Simulation summary

formula, case, theory, remark, result
oxygen vacancy in amorphous In–Zn–O (In:Zn = 1:5), 150-atom sample no. 6, HISS, a learned potential made the glass; not checked against measurements, "effective long-range hopping barrier with the deepest site as energy zero, charge +2 1.35 eV"
interstitial hydrogen in low-density amorphous InGaZnO₄ (5.24 g/cm³), 168-atom sample no. 8, HSE06 (relaxed in HSE06), "a learned potential made the glass; the activation energy is too high, to judge by measurements", "effective long-range hopping barrier with the deepest site as energy zero, charge +1 1.62 eV"
oxygen vacancy in amorphous In–Ga–O (In:Ga = 2:1), 180-atom sample no. 2, HSE06 (relaxed in HSE06), a learned potential made the glass; not checked against measurements; the highest saddle's energy is only estimated, "effective long-range hopping barrier with the deepest site as energy zero, charge +2 1.31 eV"
oxygen vacancy point defect in non-crystalline Ga₂O₃, 180-atom sample no. 1, DFT (r2SCAN), a learned potential made the glass; not checked against measurements, "effective long-range hopping barrier with the deepest site as energy zero, charge +2 1.97 eV"
oxygen vacancy in amorphous In–Ga–O (In:Ga = 1:5), 180-atom sample no. 8, HISS, a learned potential made the glass; not checked against measurements, "effective long-range hopping barrier with the deepest site as energy zero, charge +2 1.60 eV"
oxygen vacancy (V_O) in amorphous indium gallium zinc oxide with In:Ga:Zn = 1:2:1, 171-atom sample no. 4, HISS, a learned potential made the glass; not checked against measurements; corrected for the glass's own relaxation, "effective long-range hopping barrier with the deepest site as energy zero, charge +2 1.83 eV"
an O vacancy in amorphous In-Ga oxide (In:Ga = 1:2), 180-atom sample no. 8, HSE06 (relaxed in HSE06), a learned potential made the glass; not checked against measurements; corrected for the glass's own relaxation; a lower path may be missing, "effective long-range hopping barrier with the deepest site as energy zero, charge +2 2.04 eV"
H_i in a-Ga-Zn-O (Ga:Zn = 1:5), 150-atom sample no. 7, hybrid DFT (HSE06), "a learned potential made the glass; the activation energy is too high, to judge by measurements", "effective long-range hopping barrier with the deepest site as energy zero, charge +1 1.41 eV"
H_i in a-Ga-Zn-O (Ga:Zn = 1:2), 156-atom sample no. 2, DD-PBE0, "a learned potential made the glass; the activation energy is too high, to judge by measurements", "effective long-range hopping barrier with the deepest site as energy zero, charge +1 1.62 eV"
H interstitial in amorphous In-Ga-Zn-O (In:Ga:Zn = 4:1:1), 174-atom sample no. 1, HSE06 (relaxed in HSE06), "a learned potential made the glass; the activation energy is too high, to judge by measurements", "effective long-range hopping barrier with the deepest site as energy zero, charge +1 1.60 eV"
interstitial H in amorphous In-Ga-Zn oxide (In:Ga:Zn = 2:2:1), 168-atom sample no. 4, HSE06 (relaxed in HSE06), "a learned potential made the glass; the activation energy is too high, to judge by measurements", "effective long-range hopping barrier with the deepest site as energy zero, charge +1 1.27 eV"
oxygen vacancy in amorphous Ga–Zn–O (Ga:Zn = 1:1), 162-atom sample no. 4, DFT (r2SCAN), a learned potential made the glass; not checked against measurements; corrected for the glass's own relaxation, "effective long-range hopping barrier with the deepest site as energy zero, charge +2 1.81 eV"